Calculated properties

HSE06 ΔSCF on r2SCAN+rVV10 geometries predicts that a surface Al atom (bonded to 3 O, and to O of the adsorbate; 0.5 Å above the adsorbate-free surface's top heavy atom) beside intact adsorbed CF3COOH on bare, unpassivated (0001) surface of the α polymorph of Al2O3 (adsorbate coverage of 0.73 per nm²) (remark: its lab check passed, but had no case like this; its calibration, in a metal, may not carry over; at best metastable, as a reacted form is lower; a bond of the surface opens) has an Al 2p3/2 BE (vs. E_vac of the adsorbate-free surface, one-point calibration to experiment) of 78.62 eV.